We ran r²SCAN on r²SCAN+rVV10 geometries on a surface Mo atom (bonded to O, H and 10 Mo, and to F of the adsorbate; 1.2 Å below the adsorbate-free surface's top heavy atom) beside reacted HF (split into F (on Mo) and H (on Mo)) on Mo(110), with half a layer of O in threefold hollows (2×1) (coverage 0.89 per nm²) (remark: other products may be lower) and found that its Bader effective charge of molybdenum in the ground state is 0.65 e and its Bader charge on core-ionised Mo, counting the hole's positive charge is 0.21 e.